Simulation summary

Calculations on Zr2AgGa [#123] with DFT-PBEsol (remark: without LO-TO splitting) yield a highest optical phonon frequency at Γ of 218 cm^-1.

Calculations on MgCd3HgS5 [#160] with PET-OMat-S+D3(BJ) (machine-learned potential) (remark: without LO-TO splitting) yield a highest optical phonon frequency at Γ of 367 cm^-1.

Calculations on NbRuRhGa [#216] with DFT-PBEsol (remark: without LO-TO splitting) yield a highest optical phonon frequency at Γ of 192 cm^-1.

Calculations on PbSnSSe [#166] (-1% (0001) biaxial strain) with DFT-PBEsol (remark: without LO-TO splitting) yield a highest optical phonon frequency at Γ of 227 cm^-1.

With MACE-MPA-0 (machine-learned potential), we obtain for W2CuPt [#47] (remark: without LO-TO splitting) a highest optical phonon frequency at Γ of 199 cm^-1.

Calculations on CuZr2N [#160] with PET-OMat-S (machine-learned potential) (remark: without LO-TO splitting) yield a highest optical phonon frequency at Γ of 485 cm^-1.

Calculations on ordered Hf0.5Zr0.5V5 [#12] ((001) in-plane biaxial strain of +1.6%, no out-of-plane cell relaxation) with DFT-PBEsol (remark: without LO-TO splitting) yield a highest optical phonon frequency at Γ of 257 cm^-1.

With DFT (r2SCAN), we obtain for ordered Ge0.5Si0.5O2 [#65] (-2% (001) biaxial strain) (remark: without LO-TO splitting) a highest optical phonon frequency at Γ of 949 cm^-1.